Simulation summary

compound	symmetry	system	functional	remark	result
WCr2PtN	P4/mmm	neutral vacant Pt site, 40-site supercell	HSE06	-	net spin magnetisation per cell 0.010 μ_B; largest atomic spin magnetic moment 2.685 μ_B
RbCaH2F	P4/mmm	Ba replacing Rb, substitution level 1/6	HSE06	doubtful	net spin magnetisation per cell 0.000 μ_B; largest atomic spin magnetic moment 0.000 μ_B
MgCd5STe5	P3m1	Cl replacing S, substitution level 1/4	r²SCAN	doubtful: the moment doesn't fit the electron count, so bands are partly filled on this k-mesh	net spin magnetisation per cell 0.778 μ_B; largest atomic spin magnetic moment 0.068 μ_B
monoclinic Rb2KYF6	-	neutral K self-interstitial, 40-site supercell	PBEsol	doubtful	net spin magnetisation per cell 0.444 μ_B; largest atomic spin magnetic moment 0.017 μ_B
NbCl2BrI	Immm	S replacing Cl, substitution level 1/12	rVV10	-	net spin magnetisation per cell 1 μ_B; largest atomic spin magnetic moment 0.427 μ_B
scheelite-type YVO4	-	Pt replacing vanadium, substitution level 1/4	r²SCAN	-	net spin magnetisation per cell 0.997 μ_B; largest atomic spin magnetic moment 0.397 μ_B
beta-NaFeO2-type MgSiN2	-	Se replacing N (site 2 of 2), 3.12% Se doping	r²SCAN	-	net spin magnetisation per cell 1 μ_B; largest atomic spin magnetic moment 0.089 μ_B
CsZnAs	P-6m2	neutral vacant Zn site, 36-site supercell	PBEsol	doubtful	net spin magnetisation per cell 0.497 μ_B; largest atomic spin magnetic moment 0.051 μ_B
TaN	I41md	neutral vacant N site, 36-site supercell	PBEsol	doubtful	net spin magnetisation per cell 0.138 μ_B; largest atomic spin magnetic moment 0.009 μ_B
zinc-blende GaP	F-43m	Se replacing Ga, 12.5% Se doping	LDA	doubtful	net spin magnetisation per cell 0.363 μ_B; largest atomic spin magnetic moment 0.050 μ_B
cubic ZrV2O7	Pa-3	La replacing Zr, substitution level 1/4	r²SCAN	-	net spin magnetisation per cell 1 μ_B; largest atomic spin magnetic moment 0.053 μ_B
permingeatite (Cu3SbSe4)	-	Mn replacing Sb, substitution level 1/4	HSE06	-	net spin magnetisation per cell 3.099 μ_B; largest atomic spin magnetic moment 4.253 μ_B
WMo3Se8	P-6m2	Sb replacing W, substitution level 1/4	HSE06+D3(BJ)	-	net spin magnetisation per cell 1 μ_B; largest atomic spin magnetic moment 0.244 μ_B
Sn3PtS7Te	R3m	Nb substituting for Pt, 1 in 4	HSE06	-	net spin magnetisation per cell 1 μ_B; largest atomic spin magnetic moment 0.591 μ_B
21R-SiC	R3m	Mg replacing Si (site 3 of 7), 3.57% Mg doping	r2SCAN+rVV10	-	net spin magnetisation per cell 2 μ_B; largest atomic spin magnetic moment 0.351 μ_B
6H-Ba3CaRu2O9	-	Mo replacing Ru, substitution level 1/4	PBEsol	not the ground state	net spin magnetisation per cell 6 μ_B; largest atomic spin magnetic moment 1.129 μ_B
Cs2ThBr5I	I4mm	Ba replacing Cs, substitution level 1/8	r2SCAN+D4	-	net spin magnetisation per cell 1 μ_B; largest atomic spin magnetic moment 0.230 μ_B
BaBF5	Pmn21	Ge replacing B, substitution level 1/4	PBEsol	-	net spin magnetisation per cell 1 μ_B; largest atomic spin magnetic moment 0.195 μ_B
fergusonite LaNbO4	C2/c	Ta substituting for La, 1 in 4	PBEsol	doubtful	net spin magnetisation per cell 0.240 μ_B; largest atomic spin magnetic moment 0.188 μ_B
ZrTiSnS6	P3m1	neutral H interstitial, 36-atom cell	rVV10	doubtful: the moment doesn't fit the electron count, so bands are partly filled on this k-mesh	net spin magnetisation per cell 0.556 μ_B; largest atomic spin magnetic moment 0.090 μ_B
NaBaScSi2O7	P21/m	N replacing O (site 1 of 5), substitution level 1/14	AM05	-	net spin magnetisation per cell 1 μ_B; largest atomic spin magnetic moment 0.479 μ_B
wurtzite InAs	P63mc	Na substituting for In, 1 in 18	r²SCAN	doubtful: the moment doesn't fit the electron count, so bands are partly filled on this k-mesh	net spin magnetisation per cell 0.750 μ_B; largest atomic spin magnetic moment 0.126 μ_B
RbCrCl3	C2/c	Bi substituting for Cr (site 2 of 2), 1 in 8	LDA	not the ground state	net spin magnetisation per cell 29 μ_B; largest atomic spin magnetic moment 4.031 μ_B
MnS	I-4m2	In replacing Mn, substitution level 1/16	r²SCAN	-	net spin magnetisation per cell 4 μ_B; largest atomic spin magnetic moment 4.277 μ_B
MnSe	R-3m	neutral Se vacancy (site 1 of 2), 24-atom cell	HSEsol	not the ground state	net spin magnetisation per cell 55.97 μ_B; largest atomic spin magnetic moment 4.606 μ_B
CoSO4	Pnma	neutral vacant O site (1-fold site), 48-site supercell	r²SCAN	not the ground state	net spin magnetisation per cell 24 μ_B; largest atomic spin magnetic moment 2.648 μ_B
LiRuF6	P312	neutral H in an interstitial position, 24-site supercell	r²SCAN	-	net spin magnetisation per cell 8 μ_B; largest atomic spin magnetic moment 2.147 μ_B
GdCu4In	F-43m	Ca replacing Gd, substitution level 1/4	r²SCAN	doubtful	net spin magnetisation per cell 22.15 μ_B; largest atomic spin magnetic moment 6.839 μ_B
CuCoAs	P4/nmm	Sn replacing As, substitution level 1/8	HSE06	doubtful	net spin magnetisation per cell 12.96 μ_B
Cu2Al2S3Te	C2	As replacing Te, substitution level 1/4	PBEsol	doubtful	net spin magnetisation per cell 0.332 μ_B; largest atomic spin magnetic moment 0.057 μ_B
SrSbO2Cl	Cmcm	neutral antisite Sb on the Sr sublattice, 30-site supercell	PBEsol	-	net spin magnetisation per cell 0.999 μ_B; largest atomic spin magnetic moment 0.235 μ_B
trigonal LiNbO3	-	neutral antisite Li on the Nb sublattice, 40-site supercell	vdW-DF	-	net spin magnetisation per cell 4 μ_B; largest atomic spin magnetic moment 1.006 μ_B